With SevenNet-l3i5 (machine-learned potential), we obtain for BaAgAuF6 [C2] (strained +4.5% in shear between [001] and [010]) a lowest q = 0 optical phonon frequency ν_opt (minus sign if imaginary) of 46.44 cm⁻¹.
With DFT (LDA), we obtain for Cs2SnHgI6 [R-3] a volume of 41.8 Å3/atom.
With HISS+SOC, we obtain for Rb5NaC2O6F2 [Pm] a calculated bandgap energy of 5.74 eV.
Calculations on Hf3TaBi2P2 [P3m1] with SCAN+rVV10 yield a DOS within ~0.2 eV of E_F of 0.301 states/eV per atom.
Calculations on NbNiSn [F-43m] with TPSS yield a DOS within ~0.2 eV of E_F of 1.182 states/eV per atom and an average Fermi velocity of 2.366 10⁵ m/s.
With hybrid DFT (HSE06), we obtain for SnGe2SiO8 [P-4] a volume of 17.4 Å3/atom.
Calculations on ordered Sr0.8Ba0.2O [I4/mmm] with MACE-MPA-0 (machine-learned potential) yield a volume of 18.5 Å3/atom.
Calculations on BaAgPO4 [I-4] with r²SCAN+D3(BJ) yield a lowest q = 0 optical phonon frequency ν_opt (minus sign if imaginary) of -56.11 cm⁻¹, an average high-frequency dielectric constant of 2.743, an isotropically averaged refractive index n(λ → ∞) of 1.656 and a refractive index difference n_e − n_o of -0.031.
With EV93, we obtain for Zr3SSeTe4 [P3m1] (-1% biaxial strain parallel to (0001)) a DOS within ~0.2 eV of E_F of 0.208 states/eV per atom.
Calculations on Mg4RhCd [P4/mmm] with SCAN+rVV10 yield an enthalpy of formation of -0.30 eV per atom.
With DFT (r2SCAN), we obtain for LaAuZn2Ge [I4mm] a ρλ product along [001] of 18.60 10⁻¹⁶ Ω m².
With PET-OMat-S+D3(BJ) (machine-learned potential), we obtain for Tl2Ga2Se3Te [R3m] (+1.6% biaxial strain in the (0001) plane) a volume of 29.5 Å3/atom.
With PET-OMat-S (machine-learned potential), we obtain for MnFe5P [P4/mmm] a volume of 11.4 Å3/atom.
With DFT (r2SCAN), we obtain for Al3BN2P2 [P-4m2] a volume of 12.9 Å3/atom.
Calculations on ordered Au2Te0.5Se2.5 [I4/m] with DFT (PBEsol) yield a volume of 20.7 Å3/atom.
With optB88-vdW, we obtain for Sr2RuH6 [Fm-3m] (remark: doubtful) a hole conductivity effective mass (directional harmonic mean) of 6.589 m₀.
Calculations on zinc-blende CdS [F-43m] (uniaxially strained by +1% along [001]) with rVV10 yield an E_strain of 0.174 meV atom⁻¹ and a uniaxial stress (tension positive) of 0.243 GPa.
With MACE-MPA-0+D3(BJ) (machine-learned potential), we obtain for ordered Cd0.6Hg0.4Se [I-4m2] (uniaxially strained by +1% along [100]) an E_strain of 0.271 meV atom⁻¹ and a uniaxial stress (tension positive) of 0.292 GPa.
With optB86b-vdW, we obtain for ScTiGe [P4/nmm] a DOS within ~0.4 eV of E_F of 0.893 states/eV per atom.
With DFT (PBEsol), we obtain for TiNb2Ru3 [P4/mmm] a volume of 15.0 Å3/atom.
Calculations on Be5Zr [P6/mmm] with PBEsol+SOC yield a volume of 10.2 Å3/atom.
Calculations on Ti4AuAg [P4/mmm] with DFT (r2SCAN) yield a ρλ product along [001] of 14.90 10⁻¹⁶ Ω m².
Calculations on Ta3W2Cu [P4/mmm] with r²SCAN+D3(BJ)-ATM yield a volume of 16.1 Å3/atom.
Calculations on Zn3HgS3Se [Pm] with vdW-DF3-opt2 yield an enthalpy of formation of -0.64 eV per atom.
Calculations on CaB2TiO6 [R-3c] with DFT (PBEsol) yield an elastic tensor component C13 of 76.99 GPa, an elastic tensor component C33 of 156.0 GPa, an elastic tensor component C44 of 27.37 GPa, a Poisson's ratio (Hill) of 0.324, a longitudinal wave speed c_L in a polycrystal of 7.716 km s⁻¹ and a transverse acoustic velocity v_T in polycrystalline form of 3.936 km s⁻¹.
With DFT (PBEsol), we obtain for Ni4LiCu [P2/m] a volume of 10.6 Å3/atom.
With DFT (r2SCAN), we obtain for CuAl2-type AgIn2 (-2% biaxial strain parallel to (001)) (remark: doubtful: the k-mesh, or the interpolation on it, may be too coarse) a lattice constant a of 6.716 Å, a unit-cell edge length c of 5.860 Å, a smallest first-neighbour distance of silver of 2.926 Å, a largest Ag–ligand distance in the first coordination shell of 2.930 Å and a strain along the (001) plane normal of 2.178 %. Measurements on unstrained AgIn2 (CuAl2 type, I4/mcm) find a = 6.883, c = 5.615 Å.
With hybrid DFT (HSE06), we obtain for V4Mo [R-3m] (at 8 GPa) (remark: doubtful: the k-mesh, or the interpolation on it, may be too coarse) a lowest q = 0 optical phonon frequency ν_opt (minus sign if imaginary) of 208.6 cm⁻¹.
Calculations on ordered Mg0.75Hg0.25Te [P-43m] with TM yield a volume of 33.5 Å3/atom.
Calculations on B19 NbPt (uniaxially strained by +0.8% along [001]) with SevenNet-0 (machine-learned potential) (remark: without LO-TO splitting) yield a highest Γ-point phonon frequency of 184 cm⁻¹.
Calculations on Li2InGaSe4 [I-4] (at 6 GPa) with B3LYP yield a calculated bandgap energy of 3.37 eV.
With r²SCAN+SOC, we obtain for K4PdPtH4 [Cmmm] an average electron effective mass of 0.36 m₀.